Calculated properties

| crystal | symmetry | case | theory | result |
|---|---|---|---|---|
| ordered Mg0.5Zn0.5O(11-20) surface | P3m1 | 8.2 Å thick layer | PET-MAD-S 1.6 (machine-learned potential) | surface energy 1.35 J/m² |
| C1 Hf1 Mo1 | P31m | N_C (site 1 of 2), site fraction 1/9 | DFT (PBEsol) | substitution energy -1.65 eV |